DFT results

formula & symmetry & system & functional & remark & calculated band-gap energy [eV] \\
\hline
Zn6In3GaAl2S15 & P31m & - & DFT-HSE06 & - & 2.30 \\
Sc3In3N2O2F20 & P1 & - & DFT-HSE06 & - & 5.43 \\
tetragonal BaBiCuF$_7$ & P4/nmm & - & DFT-r2SCAN & - & 1.91 \\
orthorhombic BaY$_3$InSi$_2$ & Pmmn & - & DFT-PBEsol & - & 0.00 \\
orthorhombic BaC$_2$ & Cmce & - & DFT-HSE06 & - & 2.93 \\
BaZn3O4 & Pmc21 & - & DFT-r2SCAN & - & 1.65 \\
hexagonal SrCO$_3$ & P$\bar{6}$2c & - & DD-RSH-CAM with spin-orbit coupling & - & 8.83 \\
Ag2NbO3 & P-1 & - & DFT-r2SCAN & - & 0.00 \\
cubic Cu$_4$(SO$_4$)Se & P2$_1$3 & - & r2SCAN+rVV10 & - & 0.27 \\
trigonal MgTiS$_2$Cl$_2$ & P$\bar{3}$m1 & - & DFT-HSE06 & - & 1.08 \\
tetragonal RbSrSb & P4/nmm & - & G0W0 with spin-orbit coupling & - & 2.29 \\
hexagonal CaGa$_2$P$_2$ & P6$_3$/mmc & - & DFT-r2SCAN & - & 0.46 \\
Y2ZnGeO6 & Pna21 & - & DFT-r2SCAN & - & 3.10 \\
LiLa2V3O6(CO3)2 & P-1 & - & DFT-HSE06 & - & 2.03 \\
tetragonal ordered Ba$_{0.25}$Sr$_{0.25}$Ca$_{0.5}$ReO$_3$ & P4$_2$mc & - & DFT-HSE06 & - & 2.57 \\
monoclinic LaPtNbO$_6$ & Pc & - & DFT-r2SCAN & - & 1.02 \\
triclinic Cs$_8$CrO$_5$(N$_3$)$_3$F & P1 & - & DFT-HSE06 & - & 1.67 \\
HfSiF8 & Pnma & - & r2SCAN+rVV10 & - & 6.01 \\
orthorhombic MnTiTe$_2$ & Pnma & - & r2SCAN+rVV10 & - & 0.00 \\
triclinic LiMnMoO$_4$F & P$\bar{1}$ & - & DFT-HSE06 & - & 3.38 \\
triclinic Be$_3$(BO$_3$)(CO$_3$)(OH) & P1 & - & DFT-HSE06 & - & 7.29 \\
tetragonal MgMn$_2$Te$_3$ & I4/mmm & - & DFT-HSE06 & - & 0.80 \\
cubic Sr$_3$GeO$_4$ & Pa$\bar{3}$ & - & DFT-r2SCAN & - & 2.36 \\
tetragonal BaCa$_2$MnPHF$_4$ & P4/nmm & - & DFT-HSE06 & - & 1.61 \\
orthorhombic AuCrTiMoO$_6$ & Pmmm & - & r2SCAN+U & without spin-orbit coupling & 0.05 \\
cubic Tl$_4$In$_2$Se$_5$ & P4$_1$32 & - & HSE06+D3 & - & 1.23 \\
tetragonal Mn$_4$Cu$_2$Ga$_2$N & I4/mmm & - & DFT-r2SCAN & - & 0.00 \\
cubic ordered Ba$_{1.5}$Sr$_{0.5}$AlOsO$_6$ & Pn$\bar{3}$m & - & DFT-r2SCAN & - & 0.64 \\
monoclinic Sc$_2$TiO$_5$ & C2/m & - & DFT-HSE06 & - & 4.04 \\
Be2As2O7 & Cmmm & - & DFT-PBEsol & - & 1.24 \\
hexagonal Zn$_2$Sc$_2$O$_5$ & P6$_3$/mmc & - & DFT-r2SCAN & - & 2.89 \\
Ba(VO)2F8·H2O & Fdd2 & start: r²SCAN & GW (G0W0 from r2SCAN) & - & 7.62 \\